First-principles data

## BRh$_4$Y$_2$Zn$_2$ (I4/mmm, No. 139)
r²SCAN results
reflectance at 450 nm: 53 %
reflectance at 550 nm: 50 %
reflectance at 633 nm: 53 %
reflectance at 650 nm: 53 %